1. Gd2US5 (Pnma): r2SCAN dNN(U–S) 2.65 Å, dNN(Gd–S) 2.82 Å
2. Na3Y3NpTe8 (R-3m): r2SCAN+rVV10 dNN(Y–Te) 3.07 Å, dNN(Np–Te) 3.08 Å, dNN(Na–Te) 3.20 Å